{"formula": "amorphous SiO2 with 4.1 OH per nm²", "case": "tris(acetylacetonato)iridium adsorbed on a full inhibitor layer of (dimethylamino)trimethylsilane (bound by SiMe3(NMe2) + H* → SiC3H9* + C2H7N; 2.8 per nm²), 1.45 nm² cell", "xc": "transition-state theory on HSE06-D3(BJ)//r2SCAN+rVV10", "remark": "not checked against measurements; crowded by its periodic images; one patch of a glass that a learned potential made; the slab has a lower form; with estimated vibrations", "molecular desorption activation energy from the local Arrhenius slope at 250 °C [eV]": 0.85, "decadic logarithm of the molecular desorption rate constant in s⁻¹ at 150 °C": 8.7, "decadic logarithm of the molecular desorption rate constant in s⁻¹ at 250 °C": 10.7, "decadic logarithm of the molecular desorption rate constant in s⁻¹ at 350 °C": 12.0}